crystal  space group  case  functional  remark  result
gersdorffite-Pca21 (NiAsS)  -  -  PBEsol+DMFT  -  maximum dynamically screened moment of a d shell in the paramagnetic state 0.146 μ_B; max. d-shell μ_inst 1.061 μ_B; effective mass enhancement 1.275
Ti3MnRh4  P4/mmm  -  PBEsol+DMFT  not the ground state  maximum dynamically screened moment of a d shell in the paramagnetic state 3.775 μ_B; max. d-shell μ_inst 3.897 μ_B
Ni6 Pd1 Pt2  P4₂/mnm, tetragonal  -  PBEsol+DMFT  -  maximum dynamically screened moment of a d shell in the paramagnetic state 0.385 μ_B; max. d-shell μ_inst 1.058 μ_B
Co9 Hf1 Zr2  R-3m, rhombohedral  -  PBEsol+DMFT  -  maximum dynamically screened moment of a d shell in the paramagnetic state 0.463 μ_B; max. d-shell μ_inst 1.494 μ_B; effective mass enhancement 1.590
Co3 Si1 (001) surface  Cmcm, orthorhombic  d_slab = 7.3 Å  PBEsol+DMFT  -  maximum dynamically screened moment of a d shell in the paramagnetic state 1.506 μ_B; max. d-shell μ_inst 1.826 μ_B; effective mass enhancement 3.060
Cr1 Hf1 Pt6  P4/mmm, tetragonal  -  PBEsol+DMFT  -  maximum dynamically screened moment of a d shell in the paramagnetic state 3.758 μ_B; max. d-shell μ_inst 3.946 μ_B
F6 Na1 Rb2 Ru1  Fm-3m, cubic  -  PBEsol+DMFT  -  maximum dynamically screened moment of a d shell in the paramagnetic state 0.959 μ_B; max. d-shell μ_inst 1.226 μ_B
Ba1 Fe1 Ni1 P2  C2, monoclinic  -  PBEsol+DMFT  -  maximum dynamically screened moment of a d shell in the paramagnetic state 0.901 μ_B; max. d-shell μ_inst 1.932 μ_B
Co1 Ni2 Zn1 (110) surface  P4/mmm, tetragonal  d_slab = 7.1 Å  PBEsol+DMFT  -  maximum dynamically screened moment of a d shell in the paramagnetic state 1.704 μ_B; max. d-shell μ_inst 1.891 μ_B
half-Heusler TiPtGe  F-43m, cubic  palladium substitutional on germanium, on 1 of 8 sublattice sites  PBEsol+DMFT  -  maximum dynamically screened moment of a d shell in the paramagnetic state 0.124 μ_B; max. d-shell μ_inst 1.580 μ_B
Ga2 Ni8 Sb1  -  slab cut parallel to the (001) plane, ≈11-Å-thick layer, indices in the ordered crystal's lattice basis  PBEsol+DMFT  -  maximum dynamically screened moment of a d shell in the paramagnetic state 0.378 μ_B; max. d-shell μ_inst 1.004 μ_B; effective mass enhancement 1.682
CoPt9Cu2  P4/mmm  neutral Pt vacancy (site 3 of 4), 48-atom cell  PBEsol+DMFT  -  maximum dynamically screened moment of a d shell in the paramagnetic state 1.742 μ_B; max. d-shell μ_inst 1.947 μ_B